First-principles data

Calculations on Sc2Al4As5Se in #5 with HSE06 hybrid DFT yield a volume of 19.3 A^3/atom.
With PET-OMat-S+D3(BJ) (machine-learned potential), we obtain for Cd substituting for Li in LiAg3Br4 in I-42m (1 in 4) a substitutional energy of 2.55 eV.
With N12-SX, we obtain for a (11-20) film of ScTlGeCl6 (about 10 Å thick (on the ordered crystal's own axes), with Br for the outermost Cl) a computed direct gap Eg,dir of 4.163 eV.
With MS0, we obtain for a Cr_{Mo}^{0} center (next to 2 Cr, 8 Ir and 2 Mo) in Mo2CrIr5 in #38 (supercell of 32 atoms) a DOS within ~0.4 eV of EF of 0.651 states/eV per atom.